DFT results

r2SCAN+rVV10 run on A15 Nb3Te (110) grown on hexagonal WC (10-10) finished: ideal work of separation (W_sep) = 5.09 J/m^2, shortest nearest-neighbour distance across the interface = 2.01 Å, ΔΦ (Nb3Te relative to WC) = -1.79 eV
r2SCAN with HSE06 band edges run on Sn4As3/AlGaN2 (0001) (remark: this method failed its lab check) finished: Schottky barrier to the conduction band = 1.10 eV, Schottky barrier to the valence band = 3.09 eV
HSE06 + spin-orbit coupling run on InAs/In0.25Al0.25Ga0.5Sb heterostructure on Al0.625Ga0.375Sb(001) finished: conduction band lineup (In0.25Al0.25Ga0.5Sb measured from InAs) = 1.058 eV, valence band lineup (InAs measured from In0.25Al0.25Ga0.5Sb) = -0.498 eV, calculated E_g(InAs) = 0.209 eV, calculated E_g(In0.25Al0.25Ga0.5Sb) = 0.770 eV
r2SCAN with hybrid band edges run on amorphous Er2Ti2O7 on top of 4H-SiC (remark: a learned potential made the glass; 4f levels left out) finished: hole tunneling barrier = 2.23 eV
r2SCAN+rVV10 with HSE06 band edges run on tetragonal SnO2 (100)/perovskite YScO3 (001) heterostructure finished: valence band lineup (SnO2 measured from YScO3) = 0.14 eV, conduction band lineup (SnO2 measured from YScO3) = -3.31 eV
r2SCAN+rVV10 run on P-31m Ta2N(10-10) on Pnma LaGaO3(110) finished: shortest nearest-neighbour distance across the interface = 1.96 Å, interface dipole Δ = 1.32 eV
r2SCAN run on V3Sb on AlN(10-10) finished: energy per unit interface area = 2.28 J/m^2
r2SCAN+rVV10 run on cubic ScNiBi (110) grown on orthorhombic KO (010) finished: ideal work of separation (W_sep) = 0.61 J/m^2, shortest nearest-neighbour distance across the interface = 2.00 Å, interface dipole Δ = 3.33 eV
r2SCAN with HSE06 band edges run on ScCu on AlN(000-1) (remark: this method failed its lab check) finished: Schottky barrier to the conduction band = 1.48 eV, Schottky barrier to the valence band = 4.12 eV
r2SCAN+rVV10 with HSE06 band edges run on Pm-3m HoRh(100) on Cmc21 Ca3Ti2O7(100) (remark: this method failed a lab check: a barrier's change between two metals on one substrate; 4f levels left out) finished: Schottky barrier to the conduction band = 0.84 eV, Schottky barrier to the valence band = 3.19 eV
r2SCAN+rVV10 run on cubic YZn (111) grown on fcc Pt (111) finished: ideal work of separation (W_sep) = 4.72 J/m^2, shortest nearest-neighbour distance across the interface = 2.49 Å, ΔΦ (YZn relative to Pt) = -3.29 eV
r2SCAN+rVV10 run on trigonal Si3N4 (10-10) grown on tetragonal HgCdTe2 (100) [zincblende (110)] finished: ideal work of separation (W_sep) = 0.85 J/m^2, shortest nearest-neighbour distance across the interface = 2.09 Å, interface dipole Δ = 0.01 eV
r2SCAN run on SrVO3 on GaN(10-10) finished: energy per unit interface area = 0.92 J/m^2
r2SCAN+rVV10 run on hexagonal ZrNi3 (10-10) grown on orthorhombic SiS2 (110) (remark: this method failed a lab check: work of separation) finished: ideal work of separation (W_sep) = 1.63 J/m^2
r2SCAN+rVV10 with HSE06 band edges run on orthorhombic GeF2 (100)/rhombohedral CaCO3 (10-14) heterostructure finished: valence band lineup (GeF2 measured from CaCO3) = 0.55 eV, conduction band lineup (GeF2 measured from CaCO3) = -1.44 eV
r2SCAN+rVV10 run on Re (0001) on top of ZnF2 (100) (remark: the interface didn't stay intact; this method failed a lab check: a work of adhesion's change between two substrates) finished: separation work = 0.89 J/m^2, work of adhesion W_ad (at most 2γ_metal) = 0.89 J/m^2, equilibrium wetting angle θ_eq = 136 deg
r2SCAN+rVV10 run on cubic TiIr3 (100) grown on half-Heusler LiAlGe (100) (remark: this method failed a lab check: work of separation) finished: ideal work of separation (W_sep) = 3.74 J/m^2
a dielectric-dependent hybrid + spin-orbit coupling run on Ba0.5Pb0.5Sn0.75Ti0.25O3/BiScO3 heterostructure on SrSnO3(001) finished: valence band lineup (Ba0.5Pb0.5Sn0.75Ti0.25O3 measured from BiScO3) = -0.506 eV, calculated E_g(Ba0.5Pb0.5Sn0.75Ti0.25O3) = 3.956 eV, calculated E_g(BiScO3) = 3.468 eV
r2SCAN+rVV10 with HSE06 band edges run on Fm-3m SrS(100) on R-3m RbLaSe2(10-11) finished: valence band lineup (SrS measured from RbLaSe2) = -0.12 eV, conduction band lineup (SrS measured from RbLaSe2) = 0.42 eV
r2SCAN+rVV10 with HSE06 band edges run on α-Pt2Si (112) on top of cubic CdTe (110) (remark: this method failed a lab check: a barrier's change between two metals on one substrate) finished: Schottky barrier to the conduction band = 0.28 eV, Schottky barrier to the valence band = 1.02 eV
HSE06 + spin-orbit coupling run on ZnxCd1−xS (x = 0.375)/Hg0.0625Zn0.75Mg0.1875S heterostructure on ZnSe(001) finished: conduction band lineup (Hg0.0625Zn0.75Mg0.1875S measured from Zn0.375Cd0.625S) = 0.544 eV, valence band lineup (Zn0.375Cd0.625S measured from Hg0.0625Zn0.75Mg0.1875S) = -0.045 eV, calculated E_g(Zn0.375Cd0.625S) = 2.429 eV, calculated E_g(Hg0.0625Zn0.75Mg0.1875S) = 2.928 eV
r2SCAN+rVV10 run on orthorhombic Cu3Sn (021) grown on trigonal Sb2Te (0001) finished: ideal work of separation (W_sep) = 0.73 J/m^2, shortest nearest-neighbour distance across the interface = 2.58 Å, ΔΦ (Cu3Sn relative to Sb2Te) = 0.20 eV
r2SCAN+rVV10 with HSE06 band edges run on chalcopyrite AgInTe2 (001)/tetragonal Ga2Te5 (101) heterostructure finished: valence band lineup (AgInTe2 measured from Ga2Te5) = 0.23 eV, conduction band lineup (AgInTe2 measured from Ga2Te5) = -0.47 eV
r2SCAN+rVV10 run on tetragonal CdAs2 (100) grown on rhombohedral InBO3 (10-14) finished: ideal work of separation (W_sep) = 0.72 J/m^2, shortest nearest-neighbour distance across the interface = 2.22 Å, interface dipole Δ = -0.48 eV